Computed values

orthorhombic calcium fluoride / DFT (r2SCAN) / effective mass of electrons along the crystallographic b axis: 0.64 m_0 / conduction-band effective mass along c: 0.67 m_0 / effective electron mass in the a direction: 0.72 m_0
ThTlSe2Cl in P2_1/m / r2SCAN+rVV10 / effective mass of electrons along the crystallographic b axis: 0.86 m_0 / effective electron mass in the a direction: 1.4 m_0
K2GeF4 in Cmcm / DFT (r2SCAN) / conduction-band effective mass along c: 0.34 m_0 / effective mass of electrons along the crystallographic b axis: 6.0 m_0 / effective electron mass in the a direction: 8.6 m_0
PuBiK2S4 in P2/m / r2SCAN+rVV10 / effective mass of electrons in the [101] direction: 10 m_0 / effective mass of electrons along the crystallographic b axis: 28 m_0
barium chromate in P2_1/c / DFT (r2SCAN) / effective mass of electrons along the crystallographic b axis: 6.6 m_0 / conduction-band effective mass at 20° from the normal to the (001) plane: 7.2 m_0 / me* at 20° from a: 14 m_0
AgBrCl6 in P-1 / r2SCAN+rVV10 / me* at 9° from [1−10]: 0.17 m_0 / me* at 26° from a: 2.2 m_0 / conduction-band effective mass at 15° from the normal to the (001) plane: 8.3 m_0
InHgAgF6 in P4_2nm / DFT (r2SCAN) / effective mass of electrons in the (001) plane: 0.47 m_0 / conduction-band effective mass along c: 0.45 m_0
PdCuBiS3 in P2_12_12_1 / DFT (r2SCAN) / effective electron mass in the a direction: 0.61 m_0 / effective mass of electrons along the crystallographic b axis: 0.62 m_0 / conduction-band effective mass along c: 0.71 m_0
C12H14Br2I4N2Pb in P2_1/c / r2SCAN+rVV10 / effective mass of electrons along the crystallographic b axis: 0.34 m_0 / conduction-band effective mass along c: 0.35 m_0
ZrTlRbS3 in P2_1/m / r2SCAN+rVV10 / effective mass of electrons along the crystallographic b axis: 0.50 m_0 / effective mass of electrons at an angle of 19° to the crystallographic c axis: 11 m_0 / CB effective mass me* at 19° from the a* direction: 39 m_0
PuSc2Rb3Se6 in C2/m / r2SCAN+rVV10 / me* at 2° from a: 5.8 m_0 / effective mass of electrons along the crystallographic b axis: 10 m_0
Rb3HClF in P2_1/m / r2SCAN+rVV10 / conduction-band effective mass normal to the (001) plane: 0.54 m_0 / effective mass of electrons along the crystallographic b axis: 0.57 m_0 / effective electron mass in the a direction: 0.81 m_0
CrLi8S6 in P6_3cm / DFT (r2SCAN) / effective mass of electrons in the (001) plane: 9.0 m_0 / conduction-band effective mass along c: 14 m_0
C24H12Br2F8N6O2 in P-1 / r2SCAN+rVV10 / conduction-band effective mass at 18° from the normal to the (001) plane: 15 m_0
C34H22N2S6 in P-1 / r2SCAN+rVV10 / effective electron mass in the a direction: 0.62 m_0
2H β-gallium selenide / r2SCAN+rVV10 / effective mass of electrons in the (001) plane: 0.29 m_0 / conduction-band effective mass along c: 0.45 m_0; vs experiment: electron mass = 0.5 m_e (hexagonal, in the basal plane), electron mass = 1.6 m_e (hexagonal, along c)
SrK6O4 in P6_3mc / DFT (r2SCAN) / effective mass of electrons in the (001) plane: 0.57 m_0 / conduction-band effective mass along c: 0.51 m_0
LaRbSeS in R3m / r2SCAN+rVV10 / effective mass of electrons in the (001) plane: 0.66 m_0 / conduction-band effective mass along c: 0.69 m_0
HgNa2K2Sb2 in R-3m / r2SCAN+rVV10 / effective mass of electrons in the (001) plane: 0.42 m_0 / conduction-band effective mass along c: 0.28 m_0
SmNd2Rb3Te6 in C2/m / r2SCAN+rVV10 / effective mass of electrons along the crystallographic b axis: 0.42 m_0 / effective electron mass in the a direction: 0.42 m_0 / conduction-band effective mass normal to the (001) plane: 0.72 m_0
C10H4F2 in P2_1/c / r2SCAN+rVV10 / me* at 28° from [101]: 1.1 m_0 / me* at 36° from a: 3.3 m_0 / effective mass of electrons along the crystallographic b axis: 3.7 m_0
FrBrCl in I4/mmm / r2SCAN+rVV10 / effective mass of electrons in the (001) plane: 7.4 m_0 / conduction-band effective mass along c: 0.77 m_0
ZrZnMgO4 in Imma / DFT (r2SCAN) / effective electron mass in the a direction: 0.45 m_0 / effective mass of electrons along the crystallographic b axis: 0.55 m_0 / conduction-band effective mass along c: 0.57 m_0
Pd3Cs2Te4 in Fmmm / r2SCAN+rVV10 / effective electron mass in the a direction: 0.46 m_0 / conduction-band effective mass along c: 0.80 m_0 / effective mass of electrons along the crystallographic b axis: 1.2 m_0
RaVN2 in Cmce / DFT (r2SCAN) / effective electron mass in the a direction: 0.98 m_0 / conduction-band effective mass along c: 3.0 m_0 / effective mass of electrons along the crystallographic b axis: 8.2 m_0
ZrCu2TeSeS in C2/m / DFT (r2SCAN) / effective mass of electrons along the crystallographic b axis: 0.41 m_0 / CB effective mass me* at 3° from the a* direction: 1.2 m_0 / effective mass of electrons at an angle of 3° to the crystallographic c axis: 2.6 m_0
Ba6PtTi5O18 in P3m1 / DFT (r2SCAN) / effective mass of electrons in the (001) plane: 3.4 m_0 / conduction-band effective mass along c: 20 m_0
C12H12CdI2N2 in C2/c / r2SCAN+rVV10 / conduction-band effective mass along c: 2.1 m_0
Cm2GeCl2 in P-3m1 / r2SCAN+rVV10 / effective mass of electrons in the (001) plane: 0.27 m_0 / conduction-band effective mass along c: 0.98 m_0
AuPd2AgF8 in P-1 / r2SCAN+rVV10 / me* at 8° from [10−1]: 12 m_0 / me* at 30° from [101]: 16 m_0
calcium stannate in P2_1/c / DFT (r2SCAN) / effective mass of electrons along the crystallographic b axis: 0.34 m_0 / me* at 14° from [101]: 0.39 m_0 / me* at 21° from [10−1]: 0.43 m_0
CrCsTeO6 in P312 / DFT (r2SCAN) / effective mass of electrons in the (001) plane: 27 m_0 / conduction-band effective mass along c: 34 m_0